DFT results

At the r2SCAN+U level, RbPu$_{2}$Cl$_{5}$ [I4/mcm, no. 140] shows a nearest neighbours (Pu–Cl) of 2.89 Å and a nearest neighbours (Rb–Cl) of 3.50 Å.
According to r2SCAN, CaZrTi$_{2}$O$_{7}$ [C2/c, no. 15] has a nearest neighbours (Ti–O) of 1.81 Å, a nearest neighbours (Zr–O) of 2.03 Å and a nearest neighbours (Ca–O) of 2.39 Å.
According to r2SCAN+rVV10, K$_{2}$LaYS$_{4}$ [P2/m, no. 10] has a nearest neighbours (Y–S) of 2.77 Å, a nearest neighbours (La–S) of 2.88 Å and a nearest neighbours (K–S) of 3.15 Å.
At the r2SCAN level, Pd$_{7}$SnGe$_{2}$ [I4/mmm, no. 139] shows a nearest neighbours (Pd–Ge) of 2.49 Å, a nearest neighbours (Pd–Pd) of 2.85 Å and a nearest neighbours (Pd–Sn) of 2.85 Å.